Computed values

1. orthorhombic hafnium disilicide (HfSi2) [Cmcm], carbon-for-silicon substitution, Wyckoff 4c site of Si, shortest interatomic distance 2.39 Å (to Si): PBEsol + defect scattering theory (remark: not checked against measurements) direction-averaged residual resistivity per atomic percent in the dilute limit 6.98 μΩ cm per at.%
2. a single Ir adatom on bare TiN(111), ending in Ti: RPBE (remark: the same calculation in r2SCAN+rVV10 missed its lab check on barriers; the program warned about an electronic state; the slab's magnetism may be an artefact) E_a for hopping along the fast-diffusion direction 0.300 eV
3. beta-silicon nitride [P63/m], magnesium-for-silicon substitution, neutral charge state, spin moment 2 μ_B, defect density 1×10²⁰ cm⁻³, within the RTA at 300 K: r²SCAN + T-matrix and Boltzmann transport (remark: this method missed its lab check; leaves out scattering by the defect's spin or reorientation; this method makes the pure crystal's conductivity far too high; the force constants are rough; sensitive to a small gap between the defect's levels) frequency up to which the spectral thermal conductivity integrates to 50% of κ_lat 2.7 THz, MFP at the 50% point of the phonon thermal conductivity accumulation function 330 nm
4. LiMgPdSb [F-43m], r2SCAN structure: DFT-PBEsol (remark: the lattice has imaginary phonons at 295 K in one or more functionals) average carrier speed at the Fermi level 6.45 ×10⁵ m/s
5. isolated neutral Na–Ti atom pair, zero of energy at infinitely separated atoms, lowest electronic state obtained: scalar-relativistic ωB97M-V (remark: not checked against measurements) interaction energy at a separation of 0.4 Å 1072.4 eV, interaction energy at a separation of 0.45 Å 766.0 eV, interaction energy at a separation of 0.5 Å 555.8 eV, interaction energy at a separation of 0.6 Å 312.2 eV, interaction energy at a separation of 0.7 Å 190.9 eV, interaction energy at a separation of 0.8 Å 125.8 eV
6. hydrogenated amorphous silicon, with 10% H (modelled as H12Si108), one Ar atom, at one cell's bottleneck, in a ring of 11 Si atoms, centred 0.77 Å from the nearest atom of the undisturbed glass, closest contact Ar to H 2.27 Å: rev-vdW-DF2 on r²SCAN+rVV10 geometries (remark: not checked against measurements; a learned potential made the glass) bottleneck energy of the easiest permeation path through the glass, relative to the permeant in vacuum 2.87 eV, migration barrier from the lowest-energy site to the highest saddle point on the most favorable path through the glass 2.33 eV
7. gaseous ZrMeF2, name: difluoro(methyl)zirconium: binary-encounter-Bethe (BEB) theory on Hartree-Fock orbitals with an ωB97M-V threshold (remark: not checked against measurements; Hartree-Fock's electronic state may differ from DFT's) maximum total electron-impact ionization cross section 8.93 Å², electron energy at which the ionization cross section peaks 88 eV
8. C dangling bond (backed by three Si, a C adatom over a second-layer C) near the interface of nitrided SiO2 on the polar faces of 4H-SiC, 0.4 Å into the amorphous SiO2 from interface 1, the Si face, (0001), of 4H-SiC against nitrided SiO2: TASK (remark: one site in one model; the same calculation in HSE06 missed its lab check) U_eff = E(q+1) + E(q−1) − 2E(q) at q = 0 0.70 eV